First-principles data

Within DFT (r2SCAN), BaRh2B2 (I4/mmm) is found to have a density of 6.93 g/cm³, an energy above competing phases of -44 meV/atom, a cohesive energy of 5.64 eV/atom and a states at Fermi level of 0.22 per eV per atom.
Within r2SCAN+rVV10, IrAsTe (P2₁3) is found to have a density of 11.09 g/cm³, an energy above competing phases of -64 meV/atom and a cohesive energy of 4.87 eV/atom. When IrAsTe (pyrite type, Pa-3) is measured, the density is 11.19 g/cm³ (298 K, X-ray density).
Ni₂MnSeS₂ (P6₃/mmc) was studied in DFT (r2SCAN), where its density equals 5.55 g/cm³, its energy above competing phases equals 35 meV/atom and its cohesive energy equals 4.11 eV/atom.
Within r2SCAN+rVV10, Cs₂Pt₃Se₄ (cesium platinum selenide) (Fmmm) is found to have a density of 7.56 g/cm³, an energy above competing phases of -9 meV/atom and a cohesive energy of 4.23 eV/atom.
Within DFT (r2SCAN), Na₂GaAlSn₄ intermetallic (P2₁) is found to have a density of 4.72 g/cm³, an energy above competing phases of -2 meV/atom and a cohesive energy of 2.89 eV/atom.
Within DFT (r2SCAN), RuBi₂ intermetallic (Pnnm) is found to have a density of 11.94 g/cm³, a cohesive energy of 3.54 eV/atom and a states at Fermi level of 0.077 per eV per atom.
MoRuGe₄ (molybdenum ruthenium germanide) (Cm) was studied in hybrid DFT (HSE06), where its density equals 8.48 g/cm³ and its energy above competing phases equals 154 meV/atom.
CrMn₄Cu₂Al₅Si₆ (R3̄m) was studied in DFT (r2SCAN), where its density equals 4.54 g/cm³, its energy above competing phases equals 152 meV/atom, its cohesive energy equals 4.04 eV/atom and its states at Fermi level equals 0.25 per eV per atom.
Within DFT (r2SCAN), MgCoGa₄ intermetallic (Pmma) is found to have a density of 6.37 g/cm³, an energy above competing phases of 23 meV/atom, a cohesive energy of 3.13 eV/atom and a states at Fermi level of 0.20 per eV per atom.
Within DFT (r2SCAN), NH₄Ga₃F₉ (P6₃mc) is found to have a density of 3.69 g/cm³, an energy above competing phases of 99 meV/atom, a cohesive energy of 3.87 eV/atom and a states at Fermi level of 0.05 per eV per atom.
Within r2SCAN+rVV10, TlSrSn₂O₆ (thallium strontium tin oxide) (Fm3̄m) is found to have a density of 7.82 g/cm³, an energy above competing phases of 140 meV/atom, a cohesive energy of 4.69 eV/atom and a states at Fermi level of 0.18 per eV per atom.
NiAu₃O₆ (nickel gold oxide) (C2/c) was studied in r2SCAN+U, where its density equals 7.41 g/cm³ and its energy above competing phases equals 45 meV/atom.